Computed values

According to r2SCAN, Co2 Mn1 Sn1 [P4/mmm, #123] has a speed of sound (shear waves, polycrystal) of 3.126 km s⁻¹ and a Debye characteristic temperature from elastic data of 436.4 K.
At the HSE12s level, LiCoIrSi [F-43m] (1 + 1 superlattice) shows a speed of sound (shear waves, polycrystal) of 3.589 km s⁻¹ and a Debye characteristic temperature from elastic data of 534.6 K.
In the lab, GeO2 (P42/mnm) shows a transverse speed of sound of 4.85 km/s (rutile, polycrystal) and a Debye temperature of 870 K (tetragonal). At the r2SCAN level, tetragonal GeO2 shows a speed of sound (shear waves, polycrystal) of 4.951 km s⁻¹ and a Debye characteristic temperature from elastic data of 777.0 K.